Simulation summary

r2SCAN predicts that cesium bismuth fluoride (CsBi<sub>2</sub>F<sub>7</sub>) in No. 59 has a computed band gap of 4.6 eV.